Calculated properties

crystal, space group, theory, result
TlNpH2Cl8, "P-1, No. 2", HSE06 hybrid DFT, calculated least direct gap 2.67 eV
C12H12DyNaO12, "C2221, No. 20", r2SCAN+rVV10, "electrons per atom (filled shells, Dy 5d) 1.2; band centre from the valence band top (filled shells, Dy 5d) -4.18 eV; electrons per atom (filled shells, H 1s) 0.5; band centre from the valence band top (filled shells, H 1s) -5.90 eV; electrons per atom (filled shells, C 2p) 2.4; band centre from the valence band top (filled shells, C 2p) -4.96 eV"